DFT results

## gas-phase dissociative ionization e⁻ + GaMe2(OH) → GaMe(OH)⁺ + CH3 + 2 e⁻
CCSD(T)//ωB97X-D3(BJ) results
remark: not checked against measurements
thermochemical reaction threshold ΔE(0 K): 9.96 eV

## gas-phase dissociative ionization e⁻ + AlMe2Ph → AlMePh + CH3⁺ + 2 e⁻
CCSD(T)//ωB97X-D3(BJ) results
remark: not checked against measurements
thermochemical reaction threshold ΔE(0 K): 13.38 eV

## the gas-phase ion-pair formation e⁻ + Hdmap → (CH3)2NCH2C(CH3)OH⁺ (rearranged) + H⁻ + e⁻, parent molecule: 1-dimethylamino-2-propanol
ωB97M-V//ωB97X-D3(BJ) results
remark: not checked against measurements
thermochemical reaction threshold ΔE(0 K): 7.97 eV

## ionizing collision of an electron with a free CaH2 molecule producing CaH + H⁺ + 2e
r2SCAN-D4//ωB97X-D3(BJ) results
remark: not checked against measurements
thermochemical reaction threshold ΔE(0 K): 16.06 eV